Simulation summary

With transition-state theory on ωB97M-V//r2SCAN+rVV10 with a CCSD(T) cluster correction, we obtain for the etch step (*Si)2(*SiH)Si(OH) + H2O(g) → (*Si)2Si(OH)2 + *SiH2 (H2O breaking the Si-Si dimer bond) on silicon (100)-(2×1) with a single hydrogen on each dimer atom (1.18 nm² slab cell) (remark: r2SCAN+rVV10 missed its lab check on barriers) a log10 of the reaction rate per free site (s⁻¹) from the gas at 1 Torr and 25 °C of -15.8, a log10 of the reaction rate per free site (s⁻¹) from the gas at 1 Torr and 250 °C of -8.0, a log10 of the reaction rate per free site (s⁻¹) from the gas at 1 Torr and 600 °C of -3.8, a log10 of the rate coefficient in s⁻¹ for crossing the activation barrier from the adsorbed state, 25 °C of -11.8, a log10 of the rate coefficient in s⁻¹ for crossing the activation barrier from the adsorbed state, 250 °C of -1.6 and a log10 of the rate coefficient in s⁻¹ for crossing the activation barrier from the adsorbed state, 600 °C of 3.8.

Calculations on the reaction O-BCl2* + H → O-BCl* + HCl (ligand's removal by a hydrogen atom; following O-H* + BCl3 → O-BCl2* + HCl; the grafted B is bonded to one O of the surface) on α-cristobalite SiO2(101) with 4.9 Q3 silanols (single Si-OH) per nm² (in-plane supercell area 1.63 nm²) with transition-state theory on ωB97M-V//r2SCAN+rVV10 with a CCSD(T) cluster correction (remark: not checked against measurements) yield a log10 of the reaction rate per free site in s⁻¹ from the gas at 1 Torr and 100 °C of -10.6, a log10 of the reaction rate per free site in s⁻¹ from the gas at 1 Torr and 200 °C of -7.2, a log10 of the reaction rate per free site in s⁻¹ from the gas at 1 Torr and 300 °C of -5.0 and a log10 of the reaction rate per free site in s⁻¹ from the gas at 1 Torr and 400 °C of -3.4.